Computed values

formula	system	method	remark	segregation energy relative to the equivalent site in bulk NiAl (negative if bound), most stable site [eV]
Si substituting for Al at the Σ3 (111)[1-10] symmetric tilt grain boundary in CsCl-type NiAl	segregant areal density 1.76 nm^-2	RPBE	not checked against measurements	-0.16